Computed values

intermetallic PtCu2Al [#119], (100) face, film thickness 7.5 Å / PBEsol / work function: 4.72 eV
intermetallic NbAu2Zn3 [#123], neutral niobium monovacancy (V(Nb)), simulation box of 24 atoms / r2SCAN / density of states N(E) averaged over approximately EF ± 0.4 eV: 0.442 states/eV per atom
intermetallic SrTaIr2Al [#119], neutral iridium monovacancy (V(Ir)), simulation box of 25 atoms / r2SCAN / average outward breathing displacement of the defect's nearest neighbours: 0.133 Å / maximum host-atom displacement: 0.238 Å
F2 O2 W1 [#63] / HSE06 / computed VBM–CBM gap: 3.95 eV